Computed values

A Ge atom occupying a Zr lattice site paired with a Ga atom occupying a Zr lattice site in monoclinic ZrO2 (charge -1) was studied in DFT-r2SCAN, where its atoms-in-molecules (AIM) charge of one zirconium atom 4.2 Å from the defect's center equals 2.66 e, its atoms-in-molecules (AIM) charge of one oxygen atom 4.4 Å from the defect's center equals -1.32 e, its atoms-in-molecules (AIM) charge of one zirconium atom 5.5 Å from the defect's center equals 2.66 e and its atoms-in-molecules (AIM) charge of one oxygen atom 7.0 Å from the defect's center equals -1.31 e. Within DFT-r2SCAN, Zr on La's site next to interstitial O in hexagonal La2O3 (P-3m1) (charge +1, on the O site with 6 La at 2.73 Å, atom: Zr with 6 O at 2.08 to 2.27 Å, part of the defect) is found to have a ground-state partial charge on zirconium from Bader analysis of 2.57 e.